First-principles data

GGA-PBEsol run on TaC (Fm-3m), randomly placed Ta vacancies, 2.9 per 100 lattice sites, or 6% of the Ta sites finished: typical spacing from one tantalum atom to the closest other tantalum atom = 3.07 angstrom, typical dNN(Ta→C) = 2.17 angstrom, typical spacing from one carbon atom to the closest other carbon atom = 3.10 angstrom
GGA-PBEsol run on tantalum trialuminide (I4/mmm), site-exchange disorder, D0₂₂ long-range order S = 0.00, where S = 1 is the ordered compound and S = 0 the random solid solution (remark: a cell changed shape, which a film might not allow) finished: typical spacing from one tantalum atom to the closest other tantalum atom = 2.82 angstrom, typical dNN(Ta→Al) = 2.77 angstrom, typical spacing from one aluminum atom to the closest other aluminum atom = 2.77 angstrom
GGA-PBEsol run on tantalum nitride (Fm-3m), randomly distributed Ta vacancies, concentration 12% on the tantalum sublattice, 5.8 per 100 sites overall (remark: the perfect host distorts too) finished: typical spacing from one tantalum atom to the closest other tantalum atom = 2.87 angstrom, typical dNN(Ta→N) = 2.10 angstrom, typical spacing from one nitrogen atom to the closest other nitrogen atom = 2.91 angstrom
GGA-PBEsol run on tantalum disilicide (P6222), randomly distributed Ta vacancies, concentration 37% on the tantalum sublattice, 12.2 per 100 sites overall finished: typical spacing from one tantalum atom to the closest other tantalum atom = 3.12 angstrom, typical dNN(Ta→Si) = 2.57 angstrom, typical spacing from one silicon atom to the closest other silicon atom = 2.50 angstrom